Simulation summary

BaSb2B4O12 [C2/c], (010) surface, ending in 2 O over Ba (out of BaB2), 2 B (out of BaB2), 2 O and 2 O by r2SCAN -> occupied surface-state level above the bulk VBM 2.33 eV, offset of the empty surface band minimum below the bulk CBM 1.70 eV, half the trace of the surface stress tensor (tensile positive) 0.8 N/m